We ran DFT (r2SCAN) on a (110) slab of Mn2CoSb (space group F-43m, No. 216) (8.3 Å thick) and found that its net magnetization is 2.20 μ_B/atom.